Calculated properties

Crystal; Space group; Theory; Density-of-states mass of conduction electrons [mₑ]; Conduction band effective density of states Nc at 300 K [per cm³]; Energy offset of the next same-spin conduction band [eV]; Hole effective mass mh* [mₑ]; Density-of-states mass md* for holes [mₑ]; Effective density of states at the valence band edge at 300 K [per cm³]
Sr2NiRhO6; I4/m; r2SCAN+U; 11; 8.8e+20; 0.00; 4.0; 12; 1e+21